{"formula": "ScInGa2N4", "sg": "Pm, no. 6", "xc": "DFT (PBE)", "volume [Å³ per atom]": 13}
{"formula": "ordered Sn0.2Ge0.8Te(010) slab", "sg": "Cm, no. 8", "case": "8.4-Å-thick slab", "xc": "DFT (PBE)", "E_vac − E_CBM [eV]": 4.0}
{"formula": "Sc3B5As8", "sg": "Pm, no. 6", "case": "C(As) (site 8 of 8), 1 out of 16", "xc": "DFT (PBE)", "density of states N(E) averaged over approximately E_F ± 0.4 eV [states/eV per atom]": 0.319}
{"formula": "tolbachite (CuCl2)", "case": "free-standing 2D crystal, 1 monolayer", "xc": "DFT-LDA", "WF [eV]": 6.8}
{"formula": "GaB2AsSb2", "sg": "Cm, no. 8", "case": "neutral B(Ga), 30-atom supercell", "xc": "DFT (PBEsol)", "mean outward displacement of first-shell atoms from the defect site [Å]": -0.233, "maximum host-atom displacement Δr_max [Å]": 0.241}
{"formula": "ordered GaTe0.25Se0.75", "sg": "P3m1, no. 156", "xc": "PBEsol+D3", "calculated width of the largest electronic gap close to E_F [eV]": 0.430, "calculated energy gap between occupied and unoccupied states [eV]": 0.430}
{"formula": "ordered In0.5Ga0.5S", "sg": "R3m, no. 160", "case": "free-standing 2D crystal, 2 ML", "xc": "DFT-LDA", "energy of cleavage [J m-2]": 0.2}
{"formula": "ScInAl2O6", "sg": "R3", "case": "Mo substituting for Sc, 1 in 4", "xc": "DFT (PBE)", "cell parameter a [Å]": 5.162, "cell parameter along the c axis [Å]": 13.47, "avg. dopant–NN distance (6 neighbors) [Å]": 2.128, "change in average atomic volume [%]": 0.581}